Simulation summary

## polar Pca2₁ ZrO2 containing Tb on 18.8% of cation sites together with compensating O-site vacancies on 4.69% of O sites, unstressed, disorder represented by a single Zr26Tb6O61 quasirandom cell
DFT-HSE06 results
remark: not checked against measurements; the polar phase is strongly distorted; a more distorted form of the stress-free polar phase is lower
Hill-averaged bulk modulus: 188 GPa
isotropic aggregate shear modulus, (GV + GR)/2: 81 GPa

## Pca2₁ Hf0.75Zr0.25O2 with 6.25% Ge on the cation sites, unstressed, disorder represented by a single Hf23Zr7Ge2O64 quasirandom cell
DFT-r2SCAN results
remark: not checked against measurements; uncertain, as one strain is very soft
Hill-averaged bulk modulus: 183 GPa
isotropic aggregate shear modulus, (GV + GR)/2: 94 GPa

## Y,Ge-codoped polar orthorhombic (Pca2_1) HfO2 with Y on 12.5% and Ge on 6.25% of the cation sites and compensating vacancies on 3.12% of the O sites, unstressed, disorder represented by a single Hf26Y4Ge2O62 quasirandom cell
DFT-HSE06 results
remark: not checked against measurements
Hill-averaged bulk modulus: 185 GPa
isotropic aggregate shear modulus, (GV + GR)/2: 89 GPa

## polar orthorhombic (Pca21) HfO2 with Si on 6.25% of the cation sites and Ti on 6.25% of the cation sites, stress-free, one quasi-random Hf28Si2Ti2O64 cell
DFT-PBEsol results
remark: not checked against measurements; the polar phase is strongly distorted; uncertain, as one strain is very soft
Hill-averaged bulk modulus: 152 GPa
isotropic aggregate shear modulus, (GV + GR)/2: 65 GPa